* orthorhombic Hf$_3$ZnO (Cmcm, #63), indium at the zinc position (InZn), sublattice concentration 1/6: PBEsol near-Fermi-level density of states (DOS, window half-width ≈ 0.4 eV) 0.577 states/eV per atom
* La2Pt3PdSn2 (P3m1): MACE-MPA-0 (machine-learned potential) lowest Γ-point phonon frequency excluding acoustic modes (imaginary reported as negative) 46.23 cm^-1
* orthorhombic AgCu$_6$ (Immm, #71): PBEsol bulk modulus B$_0$ 157 GPa
* CoPt2Ni4 (R3m): r2SCAN E$_{form}$ 0.01 eV/atom
* Sr2Sn (Pnma), (001) surface, 20.0 Å film: HSE06 electron affinity χ 2.21 eV
* cubic Cs$_2$SiH$_6$ (Fm$\bar{3}$m, #225): N12 calculated min. direct gap 2.835 eV
* trigonal ZnNbF$_6$ (P312, #149), (11$\bar{2}$0) facet, 10.0 Å thick layer: PBEsol surface energy σ 0.74 J m-2
* tetragonal TaRuRhGa (I$\bar{4}$m2, #119): PBEsol E$_{form}$ -0.57 eV/atom